With r2SCAN, we obtain for substitutional Cl on Mo sites at the MoSi2(110)/TiN(111) interface (tetragonal MoSi2, Ti-terminated TiN) (areal solute density 1/0.71 nm⁻², commensurate 4:9 surface cells, θ = 0.1°, ε(TiN) = 0.9%, 0.6%) (remark: not checked against measurements; an idealized interface, with no sites tried inside the TiN) an energy of the solute at its most stable segregation site minus that on a substitutional site in bulk MoSi2 of -3.35 eV.
With r2SCAN, we obtain for the Cl_Si substitutional defect at the (112) symmetric [1-10]-tilt grain boundary in C11b MoSi2 (solute replacing Si at 1.1 Å from the GB plane, coverage of 1 atom per 0.82 nm²) (remark: not checked against measurements) a segregation energy relative to a substitutional site in bulk MoSi2 (negative = favorable segregation) of -1.31 eV.
Calculations on Cl substituting for Si at the coincidence interface of tetragonal MoSi2(110) with Si-terminated 3C-SiC(111) (substituting at the Si site of greatest compression, areal density one solute per 0.71 nm², 4:9 cell matching, rotation angle 0.1°, SiC in-plane strains of -2% and -2.3%) with r2SCAN (remark: not checked against measurements; an idealized interface, with no sites tried inside the SiC) yield a segregation energy relative to a substitutional site in bulk MoSi2 (negative = favorable segregation) of -1.00 eV.
Calculations on Cl substituting for Si at the coincidence interface of tetragonal MoSi2(110) with Ti(0001) (one solute atom per 0.71 nm², with Ti strained 2.8% and 2.5% to fit a 4:9 surface-cell match at 0.1° rotation) with PBEsol (remark: not checked against measurements; an idealized interface, with no sites tried inside the Ti; a lower structure may exist; a lower, rearranged form isn't counted) yield an energy of the solute at its most stable segregation site minus that on a substitutional site in bulk MoSi2 of -1.76 eV.
With r2SCAN, we obtain for Mo substituting for Si at the coincidence interface of tetragonal MoSi2(110) with β-Si3N4(0001) (one antisite atom per 0.53 nm², matched at 3:1 surface cells, rotated by 29.9°, Si3N4 strained by 3.1% and 2.8%) (remark: not checked against measurements; an idealized interface, with no sites tried inside the Si3N4) an energy of the solute at its most stable segregation site minus that on a substitutional site in bulk MoSi2 of -3.60 eV.
With r2SCAN, we obtain for phosphorus on Mo sites in the tetragonal MoSi2(110) / Ta-terminated WC-type TaN(0001) coincidence interface (areal solute density 1/0.71 nm⁻², commensurate 4:9 surface cells, θ = 0.1°, ε(TaN) = 2.8%, 2.5%) (remark: not checked against measurements; an idealized interface, with no sites tried inside the TaN) an energy of the solute at its most stable segregation site minus that on a substitutional site in bulk MoSi2 of -4.00 eV.
With PBEsol, we obtain for Si substituting for Mo at the coincidence interface of tetragonal MoSi2(110) with N-terminated wurtzite AlN(000-1) (1 antisite/0.71 nm², 4:9 surface-cell match, twist angle 0.1°, strain in AlN of -2.8% and -3.1%) (remark: not checked against measurements; an idealized interface, with no sites tried inside the AlN) an energy of the solute at its most stable segregation site minus that on a substitutional site in bulk MoSi2 of -4.62 eV.
With r2SCAN, we obtain for Cl substituting for Si at the metastable form of the coincidence interface of tetragonal MoSi2(110) with O-terminated α-quartz SiO2(0001) (substituting for Si 0.4 Å from the interface plane, towards the SiO2, one solute atom per 1.59 nm², matched at 9:7 surface cells, rotated by 19°, SiO2 strained by 4.4% and 4%) (remark: not checked against measurements; an idealized interface, with no sites tried inside the SiO2; the partner has distorted; the clean interface may be only metastable; the host has moments that may be an artifact; the solute relaxes over 1 Å off that site) a segregation energy relative to a substitutional site in bulk MoSi2 (negative = favorable segregation) of -4.49 eV.